We ran PBEsol ΔSCF on r2SCAN+rVV10 geometries on a surface Ir atom (bonded to 9 Ir, and to Cl of the adsorbate; level with the adsorbate-free surface's top heavy atom; one of 3 alike) beside the adsorbed product of the step TiCl4 → TiCl3* + Cl* on clean Ir(111) (coverage 0.98 × 10¹⁴ cm⁻²) (remark: its lab check passed, but had no case like this; the product may have lower forms) and found that its Ir 4f7/2 binding energy (referenced to the Fermi level, calibrated to one measured line) is 60.45 eV and its Ir 4f7/2 core-level shift with respect to the substrate line is -0.35 eV.